Computed values

crystal; symmetry; system; method; remark; result
TaNbO5; Pmm2; neutral Nb vacancy, 28-atom cell; PBE; doubtful: the moment doesn't fit the electron count, so bands are partly filled on this k-mesh; "net spin magnetic moment per cell 2.527 μ_B; max. atomic spin moment ms 0.860 μ_B"
clausthalite (lead selenide); -; neutral vacant Se site (Va_{Se}), supercell size: 32 atoms; HSE06; doubtful; net spin magnetic moment per cell 0.000 μ_B
KLaTi2O6; No. 123; neutral vacant K site (Va_{K}), supercell size: 40 atoms; vdW-DF2; doubtful; "net spin magnetic moment per cell 0.263 μ_B; max. atomic spin moment ms 0.023 μ_B"
CdZn5S3Se3; No. 156; substitutional Sb on the S site (Sb_{S}) (site 2 of 3), substitution level 1/9; MS2; doubtful: the moment doesn't fit the electron count, so bands are partly filled on this k-mesh; "net spin magnetic moment per cell 0.556 μ_B; max. atomic spin moment ms 0.113 μ_B"
BiInSe3; -; neutral vacant Se site (Va_{Se}) (next to 1 Bi and 2 In) in a sheet, supercell size: 20 atoms; PBE; doubtful; "net spin magnetic moment per cell 0.222 μ_B; max. atomic spin moment ms 0.077 μ_B"
KFeSe2; No. 15; substitutional Ni on the Fe site (Ni_{Fe}), substitution level 1/8; r2SCAN+rVV10; -; "net spin magnetic moment per cell 2 μ_B; max. atomic spin moment ms 3.330 μ_B"
In3P2As; No. 156; neutral vacant As site (Va_{As}), supercell size: 24 atoms; PBE; doubtful; "net spin magnetic moment per cell 0.436 μ_B; max. atomic spin moment ms 0.095 μ_B"
Ta2Se5; Pbam; neutral Se vacancy (site 1 of 3), 28-atom cell; PBEsol; doubtful; "net spin magnetic moment per cell 0.363 μ_B; max. atomic spin moment ms 0.051 μ_B"